Measurements on GaSe (phase not stated) find an electron affinity of 3.35 eV. With LDA, we obtain for a 2D sheet of beta-gallium monoselenide (2 layers) an electron affinity of 4.1 eV.

Calculations on a 2D sheet of ScSbTe3 (space group P2/m) (2 layers) with LDA yield an electron affinity of 5.1 eV.

Calculations on the (100) face of ZnSiO3 (zinc metasilicate) (space group C2/m) (17.8 Å film) with PBE yield an electron affinity of 4.9 eV.

Calculations on the (010) face of Na2LiRh3O6 (space group C2/m) (14.1 Å film) with r2SCAN+D3(BJ)-ATM yield an electron affinity of 3.4 eV.

Calculations on the (110) face of zinc blende SiGe (11.8 Å film, hydrogen-capped) with LDA yield an electron affinity of 3.7 eV.

Calculations on the (11-20) face of InAlO3 (space group R3c) (7.7 Å film) with vdW-DF yield an electron affinity of 4.8 eV.

With PBE, we obtain for the (001) face of SnSiO4 (space group P-421m) (11.9 Å film) an electron affinity of 5.2 eV.

With PBEsol+D3(BJ), we obtain for a sheet of Bi2O2ClBr (space group P21/m) (2 layers) an electron affinity of 4.9 eV.

With PBEsol+D3(BJ), we obtain for a 2D sheet of BiSbSeTe2 (space group R3m) (1 layer) (remark: doubtful) an electron affinity of 4.6 eV.

With revPBE+D3(BJ), we obtain for the (110) face of NaCl-type rubidium hydride (10.5 Å film) an electron affinity of 0.3 eV.

With PBEsol, we obtain for the (001) face of K2NiF4-type barium orthoplumbate (6.6 Å film) an electron affinity of 2.2 eV.

With vdW-DF-cx, we obtain for the (100) face of KMgSb (space group P4/nmm) (9.7 Å film) an electron affinity of 2.2 eV.

With r²SCAN, we obtain for the (11-20) face of Al2GaP2As (space group P3m1) (3.9 Å film) an electron affinity of 3.6 eV.

Calculations on the (10-10) surface of wurtzite AlP (space group P63mc) (6.7 Å film) with PBEsol+D3 yield an electron affinity of 4.1 eV.

With LDA, we obtain for the (110) face of MgZnO2 (space group P4/mmm) (4.2 Å film) an electron affinity of 3.1 eV.

Calculations on the (001) face of ZrTiO4 (zirconium titanate) (space group P21) (10.3 Å film) with PBEsol yield an electron affinity of 1.7 eV.

With PBEsol, we obtain for the (100) face of MgZn5O6 (space group C2) (9.7 Å film) an electron affinity of 4.7 eV.

With LDA, we obtain for a 2D sheet of AlGa2Se2S an electron affinity of 3.8 eV.

With r²SCAN, we obtain for the (010) face of In2GaAlSb4 (space group Cm) (6.8 Å film) an electron affinity of 4.5 eV.

Calculations on the (11-20) face of In3P2As (space group P3m1) (8.4 Å film) with revTPSS yield an electron affinity of 3.8 eV.

With PBE, we obtain for the (110) surface of LaSO (space group Cmce) (10.9 Å film) an electron affinity of 1.9 eV.

Calculations on the (010) face of GaAl4As5 (space group Cm) (6.0 Å film) with HSE06@PBE yield an electron affinity of 4.7 eV.

With PBE, we obtain for the (010) face of CuInTe2 (copper indium ditelluride) (space group C2/m) (4.1 Å film) an electron affinity of 3.8 eV.

With PBE, we obtain for the (100) face of Ag2Tl2AsCl (space group Pmn21) (9.2 Å film) an electron affinity of 3.7 eV.

Calculations on the (010) face of K2Au2GeSe4 (space group Fddd) (14.0 Å film) with LDA yield an electron affinity of 4.0 eV.

Calculations on the (0001) face of Ga2Se3 (gallium sesquiselenide) (space group R-3c) (8.8 Å film) with WC yield an electron affinity of 5.5 eV.

With PBE0+D3(BJ)-ATM, we obtain for the (010) face of NbVO5 (space group Cm) (5.5 Å film) an electron affinity of 4.0 eV.

With PBEsol, we obtain for the (010) face of ScAl5N6 (space group C2/m) (8.8 Å film) an electron affinity of 4.0 eV.

With LDA, we obtain for the (11-20) face of InGaBAs3 (space group P3m1) (7.9 Å film) an electron affinity of 4.3 eV.

Calculations on the (010) face of Sc3InN4 (space group P21/m) (6.5 Å film) with SCAN yield an electron affinity of 3.2 eV.

Calculations on the (0001) face of Bi2O3 (bismuth sesquioxide) (space group R-3c) (9.2 Å film) with PBE+D3(BJ) yield an electron affinity of 1.9 eV.

Calculations on a 2D sheet of MgPbO2 (space group P4mm) (2 layers) with rev-vdW-DF2 (remark: doubtful) yield an electron affinity of 2.8 eV.